Task: estimate the DFT (PBEsol) result for the band of the antisymmetric C-H stretch of CH3 bonded to Si (4 modes per cell) at the reacting site after the step O-H* + O-SiMe2(NMe2)* → (O)2SiMe2* + HNMe2 (earlier: SiMe2(NMe2)2 binds at O-H and loses NMe2 as HNMe2) on a-SiO₂ surface at a coverage of 4.1 OH/nm² (cell area 1.5 nm²) (remark: such values missed their lab check in r2SCAN+rVV10; one small patch, and a learned potential made the glass; the product may have lower forms).
Answer: ω_harm (intensity-weighted mean) 3050 1/cm

Q: What does DFT (PBEsol) give for CaTiO₃ (perovskite, 8 f.u.) with Ca-for-Ti substitution (×1) and O vacancy (×1) (lowest-energy configuration found, zero stress, space group P1, pseudocubic axes with a ≤ b ≤ c) (remark: not checked against measurements; the cell is polar, so this may be a frozen ferroelectric's response; includes local shifts around the defects)?
A: The ionic polarisation (point-charge model, formal valences) is 14.2 μC cm⁻².

Q: What does r²SCAN+rVV10//rev-vdW-DF2 give for the reaction Ru(CH2CHCHCH2)(PhEt)* → Ru(cyclo[C(CHCH3)CHCHCHCHCH])(CH2CHCHCH2)* + H* on Ru(10-11) (PhEt: ethylbenzene) (remark: this method puts whole depositions too far uphill; a bond is so stretched that an adsorbate may be little more than its pieces)?
A: The reaction energy relative to isolated adsorbed species, without coadsorbate interactions is -0.71 eV.

Q: What does PBEsol ΔSCF on r²SCAN+rVV10 geometries give for a C atom (in C9H24HfN3; bonded to 3 H and C; one of 3 alike) of the adsorbed product of the step O-H* + Hf(NEtMe)4 → O-Hf(NEtMe)3* + HNEtMe on hydroxylated bixbyite In₂O₃(111) substrate with 3.4 × 10¹⁴ bridging OH groups/cm² (surface coverage 0.56 nm⁻²) (remark: not checked against measurements; the product may have lower forms)?
A: The C 1s binding energy shift relative to C bonded to 3 H and one C in gas-phase Hf(NEtMe)4 is -1.33 eV.

Q: What does r²SCAN ΔSCF give for a Ga atom (with a share of the trapped electrons; neighbours O at 1.82, 1.90 and 1.92 Å; nearest metal Ga at 2.36 Å; 2.64 Å from the defect) at an O vacancy (charge 0; the missing O was bonded to 1 Ga and 3 Zn; nearest metals Zn at 2.1 Å, Zn at 2.1 Å, Zn at 2.5 Å, Ga at 2.6 Å and Ga at 3.1 Å) in amorphous In-Ga-Zn-O (In:Ga:Zn = 1:3:6) (remark: not checked against measurements; a learned potential made the glass)?
A: The E_B(Ga 2p) − ⟨E_B(Ga 2p, defect-free film)⟩ is -0.46 eV.

Task: estimate the rev-vdW-DF2 result for solid C2H8ClNOSi (SMILES C[N+]1(C)O[SiH2-]1Cl) (molecular solid, P1̄, 2 f.u. per primitive cell) (remark: this method missed its lab check on differences between like compounds; melting and decomposition are ignored; the molecule's bonding changes as it leaves the crystal; this functional's sublimation energies depend on the pseudopotentials).
Answer: decimal logarithm of the saturated vapour pressure in Pa at -50 °C -0.1, decimal logarithm of the saturated vapour pressure in Pa at 0 °C 2.7, decimal logarithm of the saturated vapour pressure in Pa at 25 °C 3.7, decimal logarithm of the saturated vapour pressure in Pa at 50 °C 4.6 and equilibrium sublimation temperature at p = 1 Torr 261 K

Task: estimate the PBEsol (partly with r²SCAN force constants) + T-matrix and Boltzmann transport result for Ta on Al's site in wurtzite AlN (space group P63mc) (charge +2, no free-carrier scattering, 1e20 defects/cm³) (remark: the same calculation in r2SCAN missed its lab check on dopants that give free carriers).
Answer: ⟨τ_ph-def⁻¹⟩ at 2 THz (mass difference only) 8.6 ns⁻¹, ⟨τ_ph-def⁻¹⟩ at 3 THz (mass difference only) 170 ns⁻¹, ⟨τ_ph-def⁻¹⟩ at 4 THz (mass difference only) 430 ns⁻¹, ⟨τ_ph-def⁻¹⟩ at 6 THz (mass difference only) 73 ns⁻¹, ⟨τ_ph-def⁻¹⟩ at 8 THz (mass difference only) 65 ns⁻¹ and ⟨τ_ph-def⁻¹⟩ at 12 THz (mass difference only) 72 ns⁻¹

Q: What does harmonic transition-state theory on RPBE//rev-vdW-DF2 give for the reaction N2* → 2 N* on Rh(111) precovered with 7.9 NH per nm² (1.01 nm² cell) (remark: the layer rearranges into a higher form than its reference, and a lower one may exist)?
A: The log10 of the backward rate constant in site⁻¹ s⁻¹ at 300 °C and unit coverages is -1.0 and the common logarithm of the reaction probability per surface collision from the gas phase at 300 °C, layer blocking not included is -41.0.

Q: What does transition-state theory on optB88-vdW//r²SCAN+rVV10 (no better than guessing on published processes) give for the initial uptake of tetrakis(dimethylamido)hafnium with no inhibitor on pair of bare W(110) and, as its reference, amorphous TiO₂ with 4.1 OH/nm² (precursor gas at 10 Pa) (remark: r2SCAN+rVV10 missed its lab check on sticking probabilities; first steps on ideal surfaces, not a film's selectivity; one patch of a glass that a learned potential made; this approach missed its lab check on selectivity; uptake on W(110) may be too high)?
A: The log10(R_W(110)/R_TiO₂) for uptake at 150 °C is 0.0, the log10(R_W(110)/R_TiO₂) for uptake at 250 °C is 0.0 and the log10(R_W(110)/R_TiO₂) for uptake at 350 °C is 0.0.

Q: What does r²SCAN on HSE06 geometries give for a germanium–silicon divacancy (Vac_Ge–Vac_Si) in zinc-blende Si₀.₅Ge₀.₅ (an ordered alloy, charge +1, spin 1/2, about Cs symmetry, nucleus: Si with 4 Ge at 2.40 to 2.41 Å, 3.92 Å from the atom with the most spin) (remark: the isotropic part lacks core polarization)?
A: The isotropic hyperfine constant a(²⁹Si) is -28.1 MHz and the ²⁹Si anisotropic hyperfine parameter b (with A∥ = a + 2b) is -4.10 MHz.

Task: estimate the r²SCAN+rVV10 result for the reaction Mo(NtBu)2(NMe2)2 → Mo(NtBu)(NMe2)2* + NtBu* (Mo(NtBu)2(NMe2)2 = bis(tert-butylimido)bis(dimethylamido)molybdenum) at a full inhibitor layer of butanethiol (bound by BuSH → C4H9* + S* + ½ H2; 2.7 per nm²) on clean (110) facet of W (1.48 nm² supercell) (remark: not checked against measurements; from a constrained structure, not a true saddle; the inhibitors move aside, over an unknown barrier).
Answer: transition-state energy referenced to the reactants at infinite separation 1.48 eV, barrier height measured from the adsorbed state 2.36 eV and ΔE‡ shift of the TS level by the inhibitor (inhibited − uninhibited, best site on each) 6.65 eV

Task: estimate the r²SCAN+rVV10//rev-vdW-DF2 result for chlorine transfer from adsorbed bis(cyclopentadienyl)scandium chloride to adsorbed AlH(CH₃)₂ giving surface-bound ScCp2 and AlH(CH₃)₂Cl on Al₃Sc(111) terminated by aluminum and scandium (remark: this method puts whole depositions too far uphill).
Answer: reaction energy relative to isolated adsorbed species, without coadsorbate interactions 0.15 eV

Q: What does r²SCAN on r²SCAN+rVV10 geometries give for a C atom (bonded to 2 H and 2 C; C-C 1.52 to 1.53 Å) of intact adsorbed HexSH on Mo(110), with half a layer of O in threefold hollows (2×1) (coverage 0.89 per nm²) (remark: at best metastable, as a reacted form is lower)?
A: The ground-state partial charge on C from Bader analysis is 0.04 e.

Task: estimate the ωB97M-V//r²SCAN+rVV10 result for SO₂-adsorbed hydroxylated anatase TiO₂ (001) surface, 4.7 terminal OH groups/nm² (associative (non-dissociative) adsorption at 0.78 nm⁻²) (remark: not checked against measurements; the real surface's reconstruction is left out).
Answer: E_ads (negative for stable adsorption) -0.51 eV

Task: estimate the HSE06 on r²SCAN+rVV10 geometries result for wurtzite ZnO doped with 33.3% Mg on the cation sites ((0001) film, in-plane biaxial strain +1%, a single quasi-random Zn₃₂Mg₁₆O₄₈ configuration, best (lowest) unconstrained path found for reversing P in 48 f.u.) (remark: not checked against measurements).
Answer: ΔE_sw (switching barrier) 49.6 meV per formula unit

Task: estimate the r²SCAN+rVV10 on rescaled rev-vdW-DF2 geometries result for one C-for-Sc substitution 2.6 Å deep in ScSi(010) with Sc termination (axes c < a < b, C relaxes off the site) (remark: the same calculation in rev-vdW-DF2 missed its lab check on pure metals; run without spin, though it may be magnetic; metastable, as the impurity lies lower away from the site; reference state: run without spin, though it may be magnetic; reference state: metastable, as the impurity lies lower away from the site).
Answer: E_seg (vs. equivalent site 4.8 Å deep, negative when this site is preferred) -0.36 eV

Q: What does a collision-limit estimate on ωB97M-V//PBE0-D3(BJ) give for the gas-phase reaction [HfF4]2 → 2 HfF4 (remark: not checked against measurements)?
A: The log10 k_∞ (s⁻¹), upper bound, 200 °C is 6.2, the log10 k_∞ (s⁻¹), upper bound, 300 °C is 8.2 and the log10 k_∞ (s⁻¹), upper bound, 400 °C is 9.6.

Q: What does rev-vdW-DF2 give for the reaction SiH4* → SiH3* + H* on Si-terminated tetragonal MoSi2(112) precovered with 4.0 N(CH3)2 per nm² (surface cell area 1.24 nm²) (remark: this method missed its lab check on clean surfaces' barriers; the saddle has no imaginary mode on a rigid slab)?
A: The intrinsic activation energy of the surface step, from the adsorbed reactant is 0.94 eV, the E_TS − E(gas-phase reactant) is 0.70 eV and the transition-state destabilisation relative to the clean surface, both energies referenced to the gas (positive = less stable) is 0.46 eV.

Task: estimate the r²SCAN on r²SCAN+rVV10 geometries result for one CH4 molecule in amorphous Si4O5N2 (at one cell's lowest site, centred 2.63 Å from the nearest atom of the undisturbed glass, closest contact H to O 2.17 Å) (remark: not checked against measurements; a learned potential made the glass).
Answer: solution energy (relative to the free gas, negative if bound) 0.40 eV

Task: estimate the r²SCAN+rVV10 result for Ti_3/Si(100)-p(2×2), clean, asymmetric dimers (most favorable adsorption geometry found, cluster unreacted with the surface) (remark: this method missed its lab check; may include a change of the surface itself; an atom lies within the surface; rests on an intact structure that is metastable against reacting with the surface; the flat form isn't level).
Answer: −E_form per atom of the adsorbed cluster, relative to isolated adatoms (positive = stable) -0.31 eV, dissociation energy for loss of one atom as an isolated adatom -0.10 eV, E_f/atom, referenced to the bulk metal 0.09 eV and mean adsorption energy per atom relative to free atoms (positive = exothermic) 4.78 eV

Task: estimate the LAK with a full core hole on r²SCAN geometries result for an O atom (neighbours Zn at 1.85 Å (which has 3 O), Zn at 1.97 Å (5 O), In at 2.09 Å (5 O); 2.97 Å from the defect) at an O vacancy (charge +2; the missing O was bonded to 2 In, 1 Ga and 1 Zn; nearest metals Zn at 2.5 Å, In at 2.5 Å, Ga at 2.7 Å, In at 2.8 Å and Zn at 3.1 Å) in amorphous InGaZnO₄ (remark: such values missed their lab check; a learned potential made the glass).
Answer: chemical shift of the O K absorption edge onset vs. the same atom with the defect absent -0.21 eV and change in oxygen K-edge X-ray absorption centroid energy from that of the same atom without the defect 0.03 eV

Task: estimate the rev-vdW-DF2 result for Ni in place of one Si atom in the top plane of the Ni/Si-terminated NiSi(111) surface (lattice parameters b < a < c, Ni moves off the lattice site on relaxation) (remark: this method missed its lab check on pure metals; a host atom moved far off its site).
Answer: substitution energy E_sub (Ni from FM bulk Ni, Si to bulk Si) 0.84 eV and E_seg (vs. equivalent site 4.9 Å deep, negative when this site is preferred) -0.61 eV

Q: What does B2GP-PLYP-D3(BJ)//ωB97X-D3(BJ) give for the gas-phase dissociative ionization e⁻ + Rh(hfac)(cod) → Rh(hfac)⁺ + cod + 2 e⁻ (cod: 1,5-cyclooctadiene, hfac: hexafluoroacetylacetonato) (remark: not checked against measurements)?
A: The thermochemical threshold at 0 K is 12.40 eV.

Task: estimate the scalar-relativistic CCSD(T) result for an isolated pair of neutral Zr and Ba atoms (lowest electronic state found, relative to the separate atoms) (remark: not checked against measurements; less sure, as one determinant describes the pair poorly).
Answer: interatomic potential at 2.4 Å 0.335 eV and interatomic potential at 2.6 Å -0.028 eV